Calculated properties

[AM05] Mg2Pd4AuBi (R-3m): density of states within about 0.2 eV of the Fermi energy = 0.387 states/eV per atom
[GGA-PBEsol] TaTi2SiC4 (P3m1), (11-20) surface, 8.2 Å film: density of states within about 0.2 eV of the Fermi energy = 0.241 states/eV per atom
[MACE-MPA-0 (machine-learned potential)] Au1 Ge1 La2 (P21/m, No. 11), neutral antisite La on the Au sublattice (La_Au), 32-atom cell, from the pure elements: formation enthalpy = 2.1 eV
[optB88-vdW] Ti5GaSi2 (I4/mcm), neutral Ga vacancy, 32-atom cell, from the pure elements (remark: doubtful: it includes the strain energy of another functional's geometry): formation enthalpy = 3.5 eV
[r²SCAN] Nb4 S2 Se2 Ta1 (C2/m, No. 12), (001)-oriented surface, 20.8 Å film: work function φ = 4.2 eV
[GGA-PBEsol] Sr2CuF6 (Cmce), Li substituting for Cu, 1 in 4: unit-cell edge length a = 16.23 Å, cell length b = 5.708 Å, lattice parameter c = 5.704 Å, average bond length at the dopant site (4 nearest neighbors) = 1.977 Å, volume change per atom = -0.439 %
[PET-OMat-S (machine-learned potential)] As2 Bi2 Hf3 Zr1 (P3m1, No. 156), (11-20)-oriented surface, 5.9 Å film: surface energy = 1.2 J m-2
[r²SCAN] B2 Fe4 Mn1 P1 (Fmmm, No. 69): density of states within about 0.4 eV of the Fermi energy = 0.529 states/eV per atom, spin polarization ratio near the Fermi energy = -22.45 %, largest local magnetic moment (spin contribution) = 2.766 μB
[r2SCAN+rVV10] Cu1 Ni2 S2 Te4 (Cm, No. 8) (remark: doubtful: it includes the strain energy of another functional's geometry): mixing energy relative to Ni2CuTe6 and Ni2CuS6 in the C2/m structure = 28.70 meV atom⁻¹
[GGA-PBEsol] Ga2 La1 Pd2 Sc1 (P-3m1, No. 164), (10-10)-oriented surface, 11.5 Å film (remark: doubtful): density of states within about 0.2 eV of the Fermi energy = 0.808 states/eV per atom
[r2SCAN+SOC] La2ScZn (P4mm), (110) surface, 5.0 Å film: density of states within about 0.2 eV of the Fermi energy = 1.202 states/eV per atom
[vdW-DF-cx] Ag1 Pt4 (C2/m, No. 12), (100)-oriented surface, 12.2 Å film: density of states within about 0.2 eV of the Fermi energy = 1.590 states/eV per atom